ωB97X-V run on TS of the ligand exchange MoF₅(g) + SiH₂Cl₂(g) → MoHF₄(g) + SiHCl₂F(g), reaction path with spin multiplicity 2 finished: magnitude of ν_imag = 114 1/cm, r(Mo–Si) for the extra bond linking the two reactants = 2.97 angstrom, Mo-Si MBO (additional reactant–reactant bond) = 0.21, total Hirshfeld charge of the reactant 1 fragment = 0.02 e, fragment spin population of reactant 1 = 0.99
ωB97X-D3(BJ) run on transition state of the gas-phase protolysis Hf(N(CH3)2)3Cp + HCOOH → Hf(N(CH3)2)3(HCOO) + CpH, reaction path with 2S+1 = 1 finished: magnitude of ν_imag = 1270 1/cm, total Hirshfeld charge of the reactant 1 fragment = 0.04 e